Computed values

O5Sn3 [C2/c] / r²SCAN+rVV10 / total magnetic moment per atom: 0.0 μB per atom
Mn6O7Zn [R3] / r²SCAN+U / total magnetic moment per atom: 0.0 μB per atom
LaNbS6Sc2 [Cm] / r²SCAN+rVV10 / total magnetic moment per atom: 0.0 μB per atom
brownmillerite-type Al2Ca2O5 / DFT-r2SCAN / total magnetic moment per atom: 0.0 μB per atom
Pt2ScTi [I4/mmm] / DFT-r2SCAN / total magnetic moment per atom: 0.0 μB per atom
B3Fe7 [P63mc] / DFT-PBEsol / total magnetic moment per atom: 1.2 μB per atom
O7ScVW [Cm] / r²SCAN+rVV10 / total magnetic moment per atom: 0.0 μB per atom
IrSbZn2 [P41212] / r²SCAN+rVV10 / total magnetic moment per atom: 0.0 μB per atom
BHf4Ni [Pc] / DFT-r2SCAN / total magnetic moment per atom: 0.0 μB per atom
Mo4Sb2Te11 [R3] / optB86b-vdW / total magnetic moment per atom: 0.0 μB per atom
LuO6Sc3 [Ibca] / DFT-r2SCAN / total magnetic moment per atom: 0.0 μB per atom
Gd2RuO5 [Pnma] / DFT-r2SCAN (remark: the magnetic order is undecided) / total magnetic moment per atom: 0.0 μB per atom